Calculated properties

Formula, Symmetry, Case, Method, Result, experiment
CrMnAs, R-3m, element: Mn, r2SCAN+U+V, average linear-response Hubbard U (r2SCAN) 4.70 eV; r2SCAN linear-response inter-site V averaged over the ligands 0.03 eV, -
Nb2N3, Pnma, -, r²SCAN, V/N 10.0 Å³ per atom, -
Pb3GeTe4, R-3m, -, rev-vdW-DF2, E_form -0.30 eV per atom, -
BeZr6I12, R-3, -, HSE, calculated band-gap energy 1.39 eV, -
fluorite-type CoSi2, Fm-3m, -, GGA-PBE, E_form -0.47 eV per atom, formation enthalpy = -24.6 kcal/mol (298 K)
Sc5Ga3, C2/m, -, r²SCAN, magnetization M 0.04 μB per atom, -
LaSiP3, P21/c, -, r²SCAN, E_form -0.87 eV per atom, -
Mg3BN3, P63/m, -, r²SCAN, E_hull (compound itself excluded from the hull) 40 meV/atom, -
Ba3MoO6, R-3, -, r²SCAN, V/N 18.4 Å³ per atom, -
Ca2CdSb2, Pnma, -, HSE, calculated minimum direct band gap 0.79 eV, -
CsV2F6, Fd-3m, -, GGA-PBE, E_form -2.84 eV per atom, -
Mn4Ni3As4, P-43m, -, r²SCAN, "highest magnetic moment on any atom 3.91 Bohr magnetons; magnetic polarization J 1.11 T; absolute spin polarisation at the Fermi level 68 %; lowest energy among non-FM spin configurations, referenced to FM 55 meV per magnetic atom", -